First-principles data

We ran r2SCAN+rVV10 on germanium substituting for aluminum (Ge_Al) in tetragonal Ag7 Al1 [P4/mmm] (1 in 4) and found that its average DOS within approximately ±0.4 eV of the Fermi level is 0.276 states/eV per atom.
When a neutral O vacancy (site 2 of 3) in Sr2CaNbO6 [P21/c] (40-atom cell, from the pure elements) is calculated with SevenNet-0 (machine-learned potential), the formation enthalpy is -0.99 eV.
We ran rVV10 on boron substituting for tellurium (B_Te) (3-fold site) in rhombohedral In3 Te4 [R-3m] (1 in 16) and found that its energy of substitution is 3.35 eV.
We ran vdW-DF3-opt2 on a cubic Ge1 In1 Ni1(110) slab [F-43m] (10.4 Å film) and found that its average DOS within approximately ±0.2 eV of the Fermi level is 0.494 states/eV per atom.
We ran DFT (r2SCAN) on a monoclinic Au1 Ni1 Zn3(010) slab [P21/m] (7.3 Å film) and found that its workfunction is 4.50 eV.
We ran HISS on a neutral silver antisite on the tin site (Ag_Sn) (site 2 of 3) in tetragonal Ag1 Au3 La2 Sn4 [P-4m2] (30-atom cell) and found that its average DOS within approximately ±0.4 eV of the Fermi level is 0.286 states/eV per atom.
We ran DFT (PBEsol) on a tetragonal Sc8 Ta1(001) slab [I4/mmm] (4.5 Å film) and found that its workfunction is 3.14 eV.
We ran DFT (r2SCAN) on BaSr3Cu4O6 [P1] (remark: doubtful: two programs disagree under PBEsol) and found that its directionally averaged hole effective mass (harmonic mean) is 3.750 m_0.
When a neutral selenium vacancy (V_Se) (5-fold site) in orthorhombic Cs1 Sc1 Se5 U1 [Cmcm] (32-atom cell, from the pure elements) is calculated with DFT (PBEsol), the formation enthalpy is 0.49 eV.
We ran DFT (PBEsol) on MoInO4 [P21/c] (remark: doubtful) and found that its formation energy is -1.83 eV/atom.
We ran vdW-DF2 on a tetragonal Fe4 Mo1 V5(110) slab [P4/mmm] (8.2 Å film) (remark: doubtful) and found that its average DOS within approximately ±0.2 eV of the Fermi level is 1.274 states/eV per atom, its spin polarization near the Fermi level is 6.63 % and its largest atomic spin magnetic moment is 1.448 Bohr magnetons.
We ran HSE12s+SOC on a two-dimensional crystal of trigonal C1 I2 Y2 [P-3m1] (2 layers) and found that its calculated Eg is 0.87 eV.
We ran DFT (r2SCAN) on a monoclinic Hg1 S1 Sn1(010) slab [P21/m] (11.9 Å film) and found that its VBM depth below vacuum is 4.29 eV.
We ran r2SCAN+D4 on a neutral Ca vacancy in Ca3InN3 [P63/m] (28-atom cell) and found that its calculated ε(lowest unoccupied) − ε(highest occupied) is 0.036 eV.
When titanium substituting for bismuth (Ti_Bi) (site 1 of 2) in rhombohedral Bi3 Se4 [R-3m] (1 in 12) is calculated with PET-OMat-S (machine-learned potential) (remark: doubtful: it includes the strain energy of another functional's geometry), the energy of substitution is -0.85 eV.
When a monoclinic Al4 Mg2 Sr3(110) slab [C2/m] (8.8 Å film) is calculated with DFT (r2SCAN), the workfunction is 3.03 eV.
When W substituting for Zr (site 3 of 3) in HfZr5P6 [C2/m] (1 in 15) is calculated with DFT (r2SCAN), the energy of substitution is 3.89 eV.
We ran DFT (r2SCAN) on selenium substituting for sulfur (Se_S) (site 3 of 6) in trigonal Cd2 Mg1 S6 Zn3 [P3m1] (1 in 24) and found that its energy of substitution is 0.37 eV.
We ran DFT (r2SCAN) on the (001) surface of Au5Ag2In3 [C2/c] (5.2 Å film) and found that its distance between the top and bottom atomic planes of the slab is 4.017 Å.
We ran DFT (r2SCAN) on monoclinic Bi1 Cd1 Ga1 Te1 [Cm] and found that its θD from the mean sound velocity is 177.8 K.
When a neutral carbon antisite on the nitrogen site (C_N) in hexagonal C1 Mo1 N1 Nb1 [P-6m2] (32-atom cell, from the pure elements) is calculated with DFT (PBEsol) (remark: doubtful: the cell isn't fully relaxed), the formation enthalpy is 1.70 eV.
We ran hybrid DFT (HSE06) on a neutral mercury vacancy (V_Hg) (site 1 of 2) in orthorhombic Cd3 Hg3 Se8 Zn2 [Cmm2] (32-atom cell) and found that its calculated widest DOS gap near the Fermi level EF is 1.055 eV and its calculated ε(lowest unoccupied) − ε(highest occupied) is 0.000 eV.
We ran AM05 on a neutral hafnium vacancy (V_Hf) in orthorhombic Hf1 Pd1 Si1 [Pnma] (24-atom cell, from the pure elements) (remark: doubtful: it includes the strain energy of another functional's geometry) and found that its formation enthalpy is 4.54 eV.
When orthorhombic Pt5 Ru1 Ti2 [Pbam] is calculated with OFR2, the average DOS within approximately ±0.4 eV of the Fermi level is 0.528 states/eV per atom.
We ran DFT (r2SCAN) on a neutral bismuth antisite on the tellurium site (Bi_Te) (next to 1 Bi, 1 Ge and 2 Sb) in monoclinic Bi1 Ge1 Sb1 Te4 [P2] (28-atom cell) and found that its average outward displacement of the defect's nearest neighbors is -0.068 Å and its maximum host-atom displacement Δr_max is 0.304 Å.
We ran hybrid DFT (HSE06) on the (010) surface of Sc4BBrCl4 [C2/m] (7.1 Å film) (remark: doubtful) and found that its electron affinity is 2.36 eV.
We ran DFT (r2SCAN) on gallium substituting for niobium (Ga_Nb) in beta-W-type Nb3In (1 in 24) and found that its a-axis length is 5.303 Å, its mean distance between the dopant and its 14 nearest neighbours is 3.109 Å and its ΔV/V (per-atom volumes) is -0.194 %.
When a monoclinic Ca4 O5 Sr1(010) slab [C2/m] (3.4 Å film) is calculated with DFT-LDA, the VBM depth below vacuum is 3.59 eV.
When a two-dimensional crystal of monoclinic F2 O2 W1 [Cc] (1 layer) is calculated with DFT-LDA, the VBM depth below vacuum is 9.04 eV.
We ran GAM on rhombohedral Cu3 Ni1 [R-3m] and found that its V/N is 12.1 Å3/atom.
When monoclinic C2 Hf2 Ti1 [C2/m] is calculated with DFT (r2SCAN), the min. internuclear distance is 2.094 Å.
We ran DFT-LDA on Se substituting for P in Al8PAs7 [R3] (1 in 4) and found that its calculated widest DOS gap near the Fermi level EF is 0.321 eV and its calculated ε(lowest unoccupied) − ε(highest occupied) is 0.000 eV.